First-principles data

Crystal	Symmetry	Theory	Result
IrTa	P2₁/m, #11	DFT-r2SCAN	D(EF) with spin-orbit interaction 0.58 per eV per atom; E_coh with spin-orbit coupling 7.61 eV atom⁻¹
Ti₂VW	F4̄3m, #216	DFT-r2SCAN	D(EF) with spin-orbit interaction 1.21 per eV per atom; E_coh with spin-orbit coupling 5.34 eV atom⁻¹
Re₃Si₅Tb₂	P4/mnc, #128	DFT-r2SCAN	D(EF) with spin-orbit interaction 0.36 per eV per atom
Ga₃Pd₁₂Sb	P4/mmm, #123	DFT-r2SCAN	D(EF) with spin-orbit interaction 0.68 per eV per atom
Ir₂MnNi	P4/mmm, #123	DFT-r2SCAN	D(EF) with spin-orbit interaction 0.74 per eV per atom; E_coh with spin-orbit coupling 5.36 eV atom⁻¹
RhSnZr	P6̄2c, #190	DFT-r2SCAN	D(EF) with spin-orbit interaction 0.40 per eV per atom
La₂MgPt₂Zn₃	Cm, #8	DFT-r2SCAN	D(EF) with spin-orbit interaction 0.41 per eV per atom; E_coh with spin-orbit coupling 3.77 eV atom⁻¹
FeGa₃Sn₂Y₃	P6̄2m, #189	DFT-r2SCAN	D(EF) with spin-orbit interaction 0.29 per eV per atom
Mg5AgSn4	P4/mmm	DFT-r2SCAN	D(EF) with spin-orbit interaction 0.37 per eV per atom
Mg2TaCo5B2	P4/mbm	DFT-r2SCAN	D(EF) with spin-orbit interaction 0.29 per eV per atom; E_coh with spin-orbit coupling 4.79 eV atom⁻¹
GeHfMn	P6̄2m, #189	DFT-r2SCAN	D(EF) with spin-orbit interaction 0.40 per eV per atom
LaVSn3	P63/mmc	DFT-r2SCAN	D(EF) with spin-orbit interaction 0.06 per eV per atom
Ba2N2I	C2/c	r2SCAN+rVV10	D(EF) with spin-orbit interaction 0.34 per eV per atom
AlAu₃Sc	C2/m, #12	DFT-r2SCAN	D(EF) with spin-orbit interaction 0.23 per eV per atom
Pd₃SnTi	Cmcm, #63	DFT-r2SCAN	D(EF) with spin-orbit interaction 0.40 per eV per atom
Ga₃Pt₇	C2/m, #12	DFT-r2SCAN	D(EF) with spin-orbit interaction 0.37 per eV per atom
half-Heusler BiLuPd	F4̄3m, #216	DFT-r2SCAN	D(EF) with spin-orbit interaction 0.04 per eV per atom
Ga₂Rh₃Ta	P4/mmm, #123	DFT-r2SCAN	D(EF) with spin-orbit interaction 0.31 per eV per atom
Bi₂Ca₆P	P2₁/c, #14	r2SCAN+rVV10	D(EF) with spin-orbit interaction 0.14 per eV per atom
Na2PbMnBr8	P2/m	r2SCAN+U+rVV10	D(EF) with spin-orbit interaction 0.35 per eV per atom
BiMnZr₄	Pnma, #62	DFT-r2SCAN	D(EF) with spin-orbit interaction 0.58 per eV per atom
AuLa₂Y	Imm2, #44	DFT-r2SCAN	D(EF) with spin-orbit interaction 1.09 per eV per atom
AuSn4Se2S	P2/m	r2SCAN+rVV10	D(EF) with spin-orbit interaction 0.29 per eV per atom
Bi2SeCl	R-3m	r2SCAN+rVV10	D(EF) with spin-orbit interaction 0.11 per eV per atom
CaIrK₃O₆	R3̄c, #167	DFT-r2SCAN	D(EF) with spin-orbit interaction 0.54 per eV per atom; E_coh with spin-orbit coupling 4.20 eV atom⁻¹
Al₃CuHf₃Si₂	P6̄2m, #189	DFT-r2SCAN	D(EF) with spin-orbit interaction 0.15 per eV per atom; E_coh with spin-orbit coupling 5.24 eV atom⁻¹
CoGaIrY₂	Imm2, #44	DFT-r2SCAN	D(EF) with spin-orbit interaction 0.55 per eV per atom
Mn7SnN2	P4/mmm	DFT-r2SCAN	D(EF) with spin-orbit interaction 0.50 per eV per atom
In₈IrLa₂	P4/mmm, #123	DFT-r2SCAN	D(EF) with spin-orbit interaction 0.39 per eV per atom
AuIrTe₄	P2/m, #10	r2SCAN+rVV10	D(EF) with spin-orbit interaction 0.17 per eV per atom
HfNiPZr	P2₁/m, #11	DFT-r2SCAN	D(EF) with spin-orbit interaction 0.64 per eV per atom; E_coh with spin-orbit coupling 5.94 eV atom⁻¹
Ca₂InPt₂	Immm, #71	DFT-r2SCAN	D(EF) with spin-orbit interaction 0.43 per eV per atom